DFT results

DFT (PBEsol) run on LuCuBi2 in P4/nmm, tetragonal finished: lowest Γ-point phonon frequency excluding acoustic modes (imaginary reported as negative) = 16.89 cm-1